{"formula": "TiTaCu intermetallic", "sg": "P4/nmm, tetragonal", "case": "neutral point defect C_i, pure-element reservoirs, 24-atom supercell", "xc": "vdW-DF2", "remark": "doubtful: it includes the strain energy of another functional's geometry", "formation energy E_f [eV]": -0.12}
{"formula": "hafnium tantalum selenide Hf3Ta2Se10", "sg": "C2/m, monoclinic", "case": "nanosheet, 1L nanosheet", "xc": "rVV10", "formation enthalpy [eV/atom]": -0.93}
{"formula": "Y6Cu2ZnAg3", "sg": "I4mm", "xc": "PET-OMAD-S (machine-learned potential)", "atomic volume [Å³/atom]": 21.8}
{"formula": "yttrium iron silicide YFe4Si2", "sg": "P42/mnm, tetragonal", "case": "(100) facet, film 3.5 angstroms in thickness", "xc": "r²SCAN", "remark": "doubtful", "surface energy per unit area [J/m^2]": 2.17}
{"formula": "ordered In0.25Al0.75As", "sg": "P3m1, trigonal", "case": "neutral point defect V_Al (site 3 of 3), pure-element reservoirs, 32-atom supercell", "xc": "PET-OMat-S (machine-learned potential)", "formation energy E_f [eV]": 3.66}
{"formula": "ZrTi4Co intermetallic", "sg": "P4/mmm, tetragonal", "case": "(110) facet, film 8.4 angstroms in thickness", "xc": "PBEsol", "surface energy per unit area [J/m^2]": 1.87}
{"formula": "Ti3Ag intermetallic", "sg": "P4/nmm, tetragonal", "case": "(100) facet, film 8.6 angstroms in thickness", "xc": "HSE06", "remark": "doubtful: it includes the strain energy of another functional's geometry", "surface energy per unit area [J/m^2]": 1.85}
{"formula": "strontium calcium telluride SrCa2Te3", "sg": "P-3m1, trigonal", "case": "(11-20) facet, film 13.6 angstroms in thickness", "xc": "HSE06", "E_vac − E_VBM [eV]": 4.74}
{"formula": "niobium rhenium selenide Nb3ReSe8", "sg": "Cm, monoclinic", "xc": "PBEsol", "magnetization M [μ_B/atom]": 0.00}
{"formula": "LaZnIn", "sg": "P63mc", "case": "Sn substituting for In, 1 in 8", "xc": "r²SCAN", "cell parameter a [angstrom]": 4.771, "cell parameter along the c axis [angstrom]": 7.851, "average of the 3 shortest interatomic distances from the doping site [angstrom]": 2.838, "atomic volume change ΔΩ/Ω0 [%]": -0.012}
{"formula": "CrIr intermetallic", "sg": "Cmmm, orthorhombic", "xc": "HSE06", "density of states within about 0.2 eV of the Fermi energy [states/eV per atom]": 0.575, "⟨vF⟩ [10⁵ m/s]": 4.187}
{"formula": "Sb2Se2Te", "sg": "R-3m, rhombohedral", "case": "point defect Ni_Sb, site fraction 1/26", "xc": "PET-OMat-S (machine-learned potential)", "remark": "doubtful: it includes the strain energy of another functional's geometry", "energy of substitution [eV]": 0.87}